Computed values

Q: What does r2SCAN ΔSCF on r2SCAN+rVV10 geometries give for a Cl atom (bonded to Hf) of intact adsorbed HfCl4 on clean Cu(111) (at a coverage of 1.14/nm²) (remark: not checked against measurements)?
A: The BE(Cl 2p3/2) + Φ(adsorbate-free surface) − BE(Cl 2p3/2, Cl bonded to Hf in HfCl4 gas) is -2.81 eV, the ΔBE_initial(Cl 2p3/2) vs. Cl bonded to Hf in HfCl4(g), with Φ of the adsorbate-free surface added is -0.72 eV and the final-state relaxation contribution to the Cl 2p3/2 chemical shift from chlorine bonded to hafnium in the free HfCl4 molecule, vacuum-referenced by adding the adsorbate-free surface's work function is -2.09 eV.

Q: What does LC-ωPBE-D3(BJ)/SMD//B3LYP-D4 with no outer waters give for the aqueous conversion of [Ti(SO4)(H2O)5]²⁺ (pentagonal bipyramidal, singlet, ligand bound by 2 sulfuryl O) to [Ti(HSO4)(OH)(H2O)4]²⁺ (octahedral, singlet, ligand bound by 1 sulfuryl O, protonated at sulfuryl O) (balanced by liquid water; ligand, in any protonation state: sulfate) (remark: not checked against measurements)?
A: The ΔG⦵ at 25 °C is -9.5 kJ mol⁻¹.

Task: estimate the a mean-field microkinetic model on rev-vdW-DF2 (worse than guessing on published processes) result for molybdenum deposition on a Mo(110) substrate by thermal ALD with sequential CpMo(NO)(CO)2 and N2O exposures (doses: 10 Pa for 2 s then 100 Pa for 10 s, with 5 s purges) (remark: this model missed its lab check; the model has no sink for the precursor's carbon, so any that stays limits growth; saturation is unsure, as dense layers rebuild the surface; no growth of Mo, with solid MoO2 favoured; that may be false, as this functional puts deposition too far uphill).
Answer: net growth per cycle (GPC) of Mo at 100 °C 0.00 atoms/nm², net growth per cycle (GPC) of Mo at 200 °C 0.00 atoms/nm² and net growth per cycle (GPC) of Mo at 300 °C 0.00 atoms/nm²

Task: estimate the r2SCAN with a full core hole result for an O atom (of a hydroxyl; neighbours Ga at 1.88 Å (which has 4 O), Zn at 2.09 Å (5 O), Zn at 2.25 Å (5 O); H at 0.974 Å; 0.97 Å from the defect) at interstitial H (charge +1; as a hydroxyl; nearest metals Ga at 2.4 Å, Zn at 2.5 Å, Zn at 2.7 Å, Zn at 2.8 Å and Ga at 3.0 Å) in amorphous InGaZnO4 (a-InGaZnO4) (1 eV line broadening, absolute energy scale set by the measured peak of ZnO) (remark: such values missed their lab check; a learned potential made the glass).
Answer: leading-edge position of the O K-edge XAS at σ_abs = 0.25 Mb 534.18 eV, normalized first moment of the O K-edge XAS spectrum over 528–548 eV 539.49 eV, location of the 1st of 2 maxima in the O K-edge absorption cross-section 536.9 eV and photon energy of O K-edge absorption peak 2 of 2 540.2 eV

Q: What does DFT (r2SCAN) give for a nitrogen-on-oxygen substitution (NO) in baddeleyite-type hafnium dioxide (on O bonded to 3 Hf at 2.08 Å on average, magnetization 0 μB per cell at charge +1 and 1 μB per cell at charge 0) (remark: one charge is never the lowest (negative U); a lower electronic state was found; one vibration describes it poorly; from an extrapolated curve; such values missed their lab check)?
A: The electron–phonon coupling strength (Huang–Rhys factor) in charge state 0, from the geometry of charge state +1 is 110.

Q: What does ωB97X-D3(BJ) give for gaseous [(ZnBr2)2]⁺ (doublet, cation of: zinc dibromide dimer)?
A: The interatomic distance d(Zn-Zn) is 3.051 Å and the closest Zn-Br distance is 2.209 Å.

Task: estimate the optB88-vdW//rev-vdW-DF2 result for the elementary step cyclo[C(CC)CCHCHCHCH]* → cyclo[C(CC)CCCHCHCH]* + H* on the Ru(10-15) surface (remark: the same calculation in rev-vdW-DF2 missed its lab check).
Answer: barrier height from the adsorbed reactant to the transition state 0.73 eV

Q: What does r2SCAN+rVV10 give for Si(OEt)4 adsorbed on Si(100)-(2×1), with one Cl on each dimer atom (coverage 0.85 × 10¹⁴ cm⁻², molecular state) (remark: not checked against measurements)?
A: The adsorption energy E_ads (negative = exothermic) is -0.58 eV.

Q: What does hybrid DFT (HSE06) give for an O vacancy (charge +1; the missing O was bonded to 2 In and 2 Zn; nearest metals Zn at 2.2 Å, In at 2.2 Å, In at 2.3 Å, Zn at 2.5 Å and Zn at 3.5 Å) in In-Ga-Zn oxide (amorphous, 2:1:1 metal atomic ratio) (remark: not checked against measurements; a learned potential made the glass; it may ionize in a larger cell)?
A: The ΔE vs. the mean of the q+1 and q−1 charge states (state q never stable if ΔE > 0) is 1.17 eV.

Q: What does DD-r2SCAN give for an interstitial boron atom (B_{i}) in diamond (carbon) (most stable geometry for each charge state) (remark: a doubtful state)?
A: The (+1/0) level relative to the valence band maximum is 1.22 eV, the ∂(ε(+1/0) − E_VBM)/∂P is 3 meV/GPa and the pressure coefficient of the (+1/0) transition level relative to the conduction band, as depth below the CBM is 2 meV/GPa.

Task: estimate the r2SCAN+rVV10 result for the band of the N-H stretch of hydrogen-bonded NH bonded to two Si (2 modes per cell) on amorphous Si3N4 with 4.3 NH2 and 4.3 NH per nm² (1.2 nm² cell) (remark: such values missed their lab check in r2SCAN+rVV10; one small patch, and a learned potential made the glass).
Answer: position of the band's lowest-lying mode in the harmonic approximation 3439 1/cm and highest harmonic frequency in the band 3458 1/cm

Task: estimate the r2SCAN+rVV10 result for an O atom (bonded to 2 H, and to Rh of the surface) of intact adsorbed H2O on clean Rh(111) (at a coverage of 1.01/nm²).
Answer: d(O–H) 0.97 Å, O–Rh bond length to the surface 2.24 Å and vertical position with respect to the top non-H surface atom prior to adsorption 2.3 Å

Q: What does DLPNO-CCSD(T)/CBS//B3LYP-D4 plus ωB97M-V/SMD solvation give for the aqueous cleavage of the Si-C bond of Si(OH)3-CH2Cl (a cluster model of a low-k film, as made or after a plasma) by OH⁻ (3 further explicit waters, etchant at 1 mol/L, associative path) (remark: this method missed its lab check)?
A: The overall free-energy barrier ΔG‡ (25 °C, largest climb from the reactants or any earlier minimum) is 93.6 kJ mol⁻¹ and the log10 of the reaction rate per bond in 1/s from the Eyring equation at 25 °C with 1 M etchant is -3.6.

Q: What does PBEsol on HSE06 geometries give for an oxygen self-interstitial (O_{i}) in alpha-aluminium oxide (charge +1, spin 1/2, about C1 symmetry, nucleus: O with 4 Al at 1.88 to 1.94 Å, 2.3 Å from the atom with the most spin)?
A: The ¹⁷O A_iso is -5.08 MHz, the A_dip(¹⁷O) (A∥ = A_iso + 2A_dip) is -7.81 MHz, the ¹⁷O NQCC is -2.48 MHz and the atomic spin population (Voronoi partitioning) is 0.044 electrons.

Task: estimate the r2SCAN-D4//ωB97X-D3(BJ) result for the gas-phase dissociative electron attachment e⁻ + ZrCl3(OPh) → ZrCl3 + OPh⁻ (remark: not checked against measurements).
Answer: 0 K thermochemical limit for the reaction 1.94 eV

Q: What does harmonic transition-state theory on r2SCAN+rVV10//rev-vdW-DF2 give for the reaction Al(C2H5)3* → Al(C2H5)2* + C2H5* on Al-terminated RuAl(100) precovered with 4.7 C2H5 per nm² (simulation cell of 1.07 nm² in the surface plane) (remark: the same calculation in rev-vdW-DF2 missed its lab check on clean surfaces' barriers; the barrier may be too high, as the path starts above the reactants' lowest state; the layer rearranges into a higher form than its reference, and a lower one may exist; may be too fast, as any rise to the separated fragments isn't counted)?
A: The 200 °C forward rate constant, log10(k/s⁻¹) is -7.7, the 300 °C forward rate constant, log10(k/s⁻¹) is -4.7, the 400 °C forward rate constant, log10(k/s⁻¹) is -2.6 and the log₁₀ of the reaction probability per gas-surface collision at 300 °C, without blocking by the layer is -16.6.